Simulation summary

* orthorhombic Zr6Ta3Ir2Rh (Cmmm, #65), under biaxial strain of +0.75% in the (100) plane: GGA-PBEsol atomic volume 19 A^3/atom
* rhombohedral ordered W0.5Mo0.5O3 (R3m, #160), pressurized to 6 GPa: revPBE0 lowest zone-centre optic mode frequency (negative when imaginary) -83.79 cm-1
* orthorhombic CaPbTi2O6 (Pmm2, #25): MACE-MPA-0 (machine-learned potential) lowest zone-centre optic mode frequency (negative when imaginary) 76.83 cm-1
* cubic MgMo2O4 (Fd-3m, #227), pressurized to 12 GPa: r²SCAN (remark: without LO-TO splitting) highest phonon wavenumber at q = 0 (without LO–TO splitting) 808 cm-1
* tetragonal Ca3BeN2O (P4/mmm, #123): MACE-MPA-0 (machine-learned potential) (remark: without LO-TO splitting) highest phonon wavenumber at q = 0 (without LO–TO splitting) 1226 cm-1
* orthorhombic Ti3Fe3Ir3In2Ga (Imm2, #44): r²SCAN+rVV10 enthalpy of mixing ΔH_mix from the F-43m end members TiFeIrGa and TiFeIrIn 7.892 meV/atom
* monoclinic ordered K1.5Rb0.5GeAs2 (Cm, #8), +1% [100] uniaxial strain: GGA-PBEsol strain energy 0.287 meV/atom, axial stress under uniaxial loading (tensile positive) 0.295 GPa
* monoclinic La4Se3SCl4 (Pm, #6): r²SCAN lowest zone-centre optic mode frequency (negative when imaginary) 55.35 cm-1, mean high-frequency relative permittivity 6.146, long-wavelength index of refraction (isotropic average) 2.479
* hexagonal ordered AgIn0.5Ga0.5O2 (P-6m2, #187): r²SCAN effective mass of electrons 0.33 m_e
* TiMo5 (Cmmm), on the lattice of VMo5: PBEsol+DMFT theoretical energy gap 0.0 eV
* rhombohedral Ba2SrY4O9 (R3, #146): r²SCAN atomic volume 17 A^3/atom
* half-Heusler HfIrBi (F-43m): RPA@r²SCAN formation energy per atom -0.7 eV/atom